DFT-PBEsol run on SrCaFeBiO6 in F-43m, on the lattice of BaCaFeBiO6 (remark: doubtful) finished: electronic density of states near the Fermi level (within about 0.2 eV) = 0.233 states/eV per atom, electron spin polarization in an energy window around EF = -80.39 %
MS2 run on NbWMo5 in Fmm2, uniaxial strain ε = +1.6% along [001] finished: electronic density of states near the Fermi level (within about 0.2 eV) = 0.502 states/eV per atom
DFT (LDA) run on Mn6PtNiN2 in P4/mmm, ε_biax = -1.2% in the (001) plane finished: electronic density of states near the Fermi level (within about 0.2 eV) = 1.136 states/eV per atom, mean in-plane stress σ∥ (positive = tensile) = -9.733 GPa
DFT-PBE run on WMo in Cmmm, on the lattice of NbMo finished: electronic density of states near the Fermi level (within about 0.2 eV) = 0.557 states/eV per atom, average vF = 7.199 10⁵ m/s